First-principles data

## NiCo₃ [Pm3̄m], at 8 gigapascals
vdW-DF-cx results
remark: doubtful: it includes the strain energy of another functional's geometry
enthalpy relative to the P6̄m2 phase: 9.60 meV per atom